First-principles data

- reaction [TaO(OH)₃(H₂O)₂] + C₂H₅NO₂ ⇌ [Ta(C₂H₄NO₂)(OH)₄] + 2 H₂O in aqueous solution, ligand, in any protonation state: acetohydroxamate: ωB97M-V/SMD//B3LYP-D4 with 12 explicit outer waters plus a DLPNO-CCSD(T) correction found without them (remark: not checked against measurements, and ωB97M-V/SMD's mean absolute error on binding constants is 1.8 log units) log Keq at 25 °C 3.0
- aqueous-phase conversion of [Si(C₃H₂O₄)(OH)₃]⁻ to [Si(C₃H₂O₄)₂(OH)(H₂O)]⁻ by C₃H₄O₄ with release of H₂O, ligand, in any protonation state: malonate: ωB97M-V/SMD//B3LYP-D4 with no outer waters (remark: not checked against measurements, and ωB97M-V/SMD's mean absolute error on binding constants is 8.1 log units) log Keq at 25 °C 0.2, standard Gibbs energy of reaction (ΔrG°) at 25 °C -1.1 kJ mol⁻¹
- aqueous ligand substitution [Hf(H₃SiO₄)(OH)₃(H₂O)₂] + H₄SiO₄ → [Hf(H₃SiO₄)₂(OH)₂(H₂O)₂] + H₂O, ligand, in any protonation state: silicate: ωB97M-V/C-PCM//B3LYP-D4 with no outer waters (remark: not checked against measurements, and ωB97M-V/SMD's mean absolute error on binding constants is 8.1 log units) log Keq at 25 °C 4.4
- ligand substitution in aqueous medium ([Sn(OH)₄(H₂O)₂] + H⁺ + NO₃⁻ ⇄ [Sn(NO₃)(OH)₃(H₂O)₂] + H₂O), ligand, in any protonation state: nitrate: PBE0-D3(BJ)/SMD//B3LYP-D4 with no outer waters and a literature proton hydration energy (remark: not checked against measurements, and ωB97M-V/SMD's mean absolute error on binding constants is 8.1 log units) log Keq at 25 °C 1.9